First-principles data

compound, space group, case, method, volume of the crystal at 900 K from ab initio molecular dynamics [A^3/atom]
ordered Hg0.5Zn0.5Se, "Pna2_1, no. 33", "temperature: 900, phases: crystal", r²SCAN, 26.66
Ag2MgGeTe4, "I-4, no. 82", "temperature: 900, phases: crystal", r2SCAN+rVV10, 31.89